the reaction NH3* → NH2* + H* on Ir(111) precovered with 1.9 (Cp) per nm², 1.61 nm² cell by r²SCAN+rVV10//rev-vdW-DF2 (remark: the same calculation in rev-vdW-DF2 missed its lab check on clean surfaces' barriers; the layer has a lower arrangement that the search missed; the clean surface's cell may differ in width) -> ΔE$_{TS}$ relative to the clean surface (gas-phase reference for both) 0.18 eV
MgZnSe$_2$ [P$\bar{4}$m2], Ni atom occupying a Mg lattice site (NiMg), alloy with ordered site occupancies by HSE06 (remark: this method missed its lab check on levels) -> E$_{ZPL}$ (hole capture, initial charge -1) 2.26 eV, relaxation energy E$_{rel}$ (hole capture, initial charge -1) 0.25 eV, mean phonon energy ħω for hole capture at q = -1 27 meV, lower limit of the Huang-Rhys parameter for hole capture at q = -1 9.3, crossing-point barrier for nonradiative multiphonon hole capture by the center in charge state -1 4.04 eV, peak photon energy emitted if hole capture by the -1 charge state is radiative 2.01 eV
amorphous multicomponent oxide with In, Ga and Zn cations in a mole ratio of 2:1:2, O atom (neighbours Ga at 1.88 Å (which has 4 O), Zn at 1.92 Å (3 O), In at 2.06 Å (4 O); 2.83 Å from the defect) at an O vacancy (charge +2; the missing O was bonded to 2 In and 1 Zn; nearest metals In at 2.2 Å, In at 2.3 Å, Zn at 2.5 Å, Zn at 2.9 Å and Ga at 3.5 Å), smeared by 1 eV, energy axis anchored to the peak position measured for ZnO by LAK with a full core hole on r²SCAN geometries (remark: not checked against measurements; a learned potential made the glass) -> O K-edge absorption cross section at the 1st of 2 peaks 1.00 Mb, maximum cross-section σ$_{max}$ of O K-edge absorption peak 2 of 2 0.38 Mb
IrSi [Pnma], Hf atom occupying a Si lattice site (HfSi) by r²SCAN (remark: not checked against measurements) -> dissolution energy of Hf with elemental bulk Hf and Si as reference states 0.60 eV
bare (001) surface of monoclinic HfO$_2$, surface Hf atom (bonded to 6 O; 0.8 Å below the adsorbate-free surface's top heavy atom) beside intact adsorbed Si2H6, adsorbate coverage of 0.95 per nm² by r²SCAN on r²SCAN+rVV10 geometries (remark: the surface is metastable, as it has a lower form; at best metastable, as a reacted form is lower; a bond of the surface opens) -> ground-state Bader charge of Hf 2.65 e, final-state partial charge on Hf from Bader analysis, including the charge of the core hole 2.79 e
the reaction CH2C(O)CHC(O)O* → CHC(O)CHC(O)O* + H* on Rh(100) by optB88-vdW//rev-vdW-DF2 (remark: not checked against measurements) -> Δ$_r$E for separately adsorbed species 0.35 eV
BN, recoiling B atom, hexagonal BN structure, bonded to 3 N, 192-atom cell at 0 K, at r2SCAN+rVV10's lattice, kicked about 3° off [-1010], 3° from pointing at a bonded neighbour, on a line that passes 0.1 Å from the N atom 1.4 Å ahead, one trajectory after a recoil of 39.1 eV by r²SCAN molecular dynamics -> potential energy relative to the perfect crystal at 2.13 fs 14.45 eV, potential energy relative to the perfect crystal at 3.02 fs 24.78 eV, potential energy relative to the perfect crystal at 4.66 fs 10.49 eV, potential energy relative to the perfect crystal at 6.96 fs 11.24 eV, potential energy relative to the perfect crystal at 10 fs 18.83 eV, potential energy relative to the perfect crystal at 16.06 fs 25.63 eV
NbC [Fm$\bar{3}$m], interstitial F (F$_\text{i}$) diffusion, in its equilibrium configuration F kicks out a host C atom and occupies its site by r²SCAN+rVV10 on rescaled r²SCAN geometries (remark: not checked against measurements) -> migration barrier for 3D diffusion without ZPE correction 2.07 eV, 3D diffusion barrier with r2SCAN zero-point correction 2.09 eV